Formula; Case; Method; Remark; Result
reaction Rh(acac)(cod)* + O* → Rh(cod)* + CH3C(O)2CHC(CH3)O* on Rh(111) precovered with 7.6 O per nm²; 1.57 nm² cell, acac: acetylacetonate, cod: 1,5-cyclooctadiene; harmonic transition-state theory on rev-vdW-DF2; "this method missed its lab check on clean surfaces' barriers; the layer rearranges into a higher form than its reference, and a lower one may exist; the layer has a lower arrangement that the search missed; the barrier may be too high, as the path starts above the reactants' lowest state; the search may have missed a lower arrangement of the layer; the barrier may be too low, as DFT didn't follow the whole path; DFT didn't follow the whole path; may be too fast, as any rise to the separated fragments isn't counted"; "log10 of the forward rate constant in s⁻¹ (200 °C, per site at unit coverages) -6.3; log10 of the forward rate constant in s⁻¹ (300 °C, per site at unit coverages) -3.1; log10 of the forward rate constant in s⁻¹ (400 °C, per site at unit coverages) -0.9"
reaction Al(CH3CH(CH2)CH3)(acac)* → Al(acac)* + CH3CH(CH2)CH3* on Al/Cu-terminated θ-CuAl2(101); acac: acetylacetonate; harmonic transition-state theory on r2SCAN+rVV10//rev-vdW-DF2; the same calculation in rev-vdW-DF2 missed its lab check on barriers; "log10 of the forward rate constant in s⁻¹ (200 °C) 3.2; log10 of the forward rate constant in s⁻¹ (300 °C) 4.9; log10 of the forward rate constant in s⁻¹ (400 °C) 6.1; log10 of the backward rate constant in s⁻¹ (300 °C, per site at unit coverages) 8.6"
decomposition of surface-bound AlBr2 to surface-bound AlBr and bromine adatom on Mo(110); -; harmonic transition-state theory on optB88-vdW//rev-vdW-DF2; "the same calculation in rev-vdW-DF2 missed its lab check on barriers; no saddle, as the path falls straight to the products"; "log10 of the forward rate constant in s⁻¹ (200 °C) 12.4; log10 of the forward rate constant in s⁻¹ (300 °C) 12.4; log10 of the forward rate constant in s⁻¹ (400 °C) 12.4; log10 of the backward rate constant in s⁻¹ (300 °C, per site at unit coverages) 6.1"
elementary step CHCCH(CH)O* + * → CHCHO* + CHC* on Ir(100); -; harmonic transition-state theory on optB88-vdW//rev-vdW-DF2; the same calculation in rev-vdW-DF2 missed its lab check on barriers; "log10 of the forward rate constant in s⁻¹ (200 °C) 7.2; log10 of the forward rate constant in s⁻¹ (300 °C) 8.4; log10 of the forward rate constant in s⁻¹ (400 °C) 9.2; log10 of the backward rate constant in s⁻¹ (300 °C, per site at unit coverages) 0.7"
HCHO* → HCO* + H* on Ru(0001) already carrying 11.8 × 10¹⁴ F adatoms/cm²; in-plane cell area 1.02 nm²; harmonic transition-state theory on optB88-vdW//rev-vdW-DF2; "the same calculation in rev-vdW-DF2 missed its lab check on clean surfaces' barriers; the barrier may be far too high, as the path may not begin at the reactant's lowest pose"; "log10 of the forward rate constant in s⁻¹ (200 °C) 2.3; log10 of the forward rate constant in s⁻¹ (300 °C) 4.2; log10 of the forward rate constant in s⁻¹ (400 °C) 5.4; log10 of the backward rate constant in s⁻¹ (300 °C, per site at unit coverages) 13.1"
bond scission in SiH2Cl2* yielding SiH2Cl* + Cl* on Si-terminated TaSi2(10-12) after adsorption of an additional 11.8 Si atoms nm⁻²; in-plane cell area 1.53 nm²; harmonic transition-state theory on optB88-vdW//rev-vdW-DF2; the same calculation in rev-vdW-DF2 missed its lab check on clean surfaces' barriers; "log10 of the forward rate constant in s⁻¹ (200 °C) 5.6; log10 of the forward rate constant in s⁻¹ (300 °C) 6.7; log10 of the forward rate constant in s⁻¹ (400 °C) 7.5; log10 of the backward rate constant in s⁻¹ (300 °C, per site at unit coverages) -1.9; log10 of the reaction probability per collision from the gas (300 °C) -4.4"
the reaction CH2C(CH)O* → CHC(CH)O* + H* on Al/Ru-terminated RuAl(110); -; harmonic transition-state theory on RPBE//rev-vdW-DF2; -; "log10 of the forward rate constant in s⁻¹ (200 °C) 1.0; log10 of the forward rate constant in s⁻¹ (300 °C) 3.1; log10 of the forward rate constant in s⁻¹ (400 °C) 4.6; log10 of the backward rate constant in s⁻¹ (300 °C, per site at unit coverages) 3.5"
reaction Ni(tmeda)Cl2* + H* → Ni(tmeda)Cl* + HCl* on Al/Ni-terminated NiAl(110) precovered with 11.0 H per nm²; 1.64 nm² cell, tmeda: tetramethylethylenediamine; harmonic transition-state theory on r2SCAN+rVV10//rev-vdW-DF2; "the same calculation in rev-vdW-DF2 missed its lab check on clean surfaces' barriers; may be too fast, as any rise to the separated fragments isn't counted"; "log10 of the forward rate constant in s⁻¹ (200 °C, per site at unit coverages) -5.2; log10 of the forward rate constant in s⁻¹ (300 °C, per site at unit coverages) -2.0; log10 of the forward rate constant in s⁻¹ (400 °C, per site at unit coverages) 0.3"
surface reaction ZrI4* + AlCl3* → AlCl3I* + ZrI3* on an Al-terminated (110) slab of D0_23 ZrAl3; -; harmonic transition-state theory on optB88-vdW//rev-vdW-DF2; the same calculation in rev-vdW-DF2 missed its lab check on barriers; "log10 of the forward rate constant in s⁻¹ (200 °C, per site at unit coverages) -8.0; log10 of the forward rate constant in s⁻¹ (300 °C, per site at unit coverages) -4.5; log10 of the forward rate constant in s⁻¹ (400 °C, per site at unit coverages) -2.0; log10 of the backward rate constant in s⁻¹ (300 °C, per site at unit coverages) 4.5"
the reaction Al(C2H5)(acac)* → Al(acac)* + C2H5* on Al/Cu-terminated η2-CuAl(001) (axes b < c < a); acac: acetylacetonate; harmonic transition-state theory on optB88-vdW//rev-vdW-DF2; "the same calculation in rev-vdW-DF2 missed its lab check on barriers; the barrier may be too low, as DFT didn't follow the whole path; a much lower path may exist"; "log10 of the forward rate constant in s⁻¹ (200 °C) -4.5; log10 of the forward rate constant in s⁻¹ (300 °C) -1.2; log10 of the forward rate constant in s⁻¹ (400 °C) 1.1; log10 of the backward rate constant in s⁻¹ (300 °C, per site at unit coverages) 2.6"
reaction TaH2(NH3)Cp2* → TaH(NH3)Cp2* + H* on N-terminated ε-TaN(10-11); -; harmonic transition-state theory on optB88-vdW//rev-vdW-DF2; "the same calculation in rev-vdW-DF2 missed its lab check on barriers; an adsorbate's ring lies on the surface, and has nearly left its metal"; "log10 of the forward rate constant in s⁻¹ (200 °C) 8.1; log10 of the forward rate constant in s⁻¹ (300 °C) 9.0; log10 of the forward rate constant in s⁻¹ (400 °C) 9.6; log10 of the backward rate constant in s⁻¹ (300 °C, per site at unit coverages) 5.1"
the reaction Si2H6* → 2 SiH3* on Si-terminated tetragonal MoSi2(112) precovered with 4.8 Cl per nm²; 1.24 nm² cell; harmonic transition-state theory on optB88-vdW//rev-vdW-DF2; "the same calculation in rev-vdW-DF2 missed its lab check on clean surfaces' barriers; the surface itself rearranges; the layer rearranges into a higher form than its reference, and a lower one may exist; DFT didn't follow the whole path; further bonds break past the saddle"; "log10 of the forward rate constant in s⁻¹ (200 °C) 0.3; log10 of the forward rate constant in s⁻¹ (300 °C) 2.2; log10 of the forward rate constant in s⁻¹ (400 °C) 3.6; log10 of the backward rate constant in s⁻¹ (300 °C, per site at unit coverages) -2.5; log10 of the reaction probability per collision from the gas (300 °C, if the layer doesn't block it) -10.4"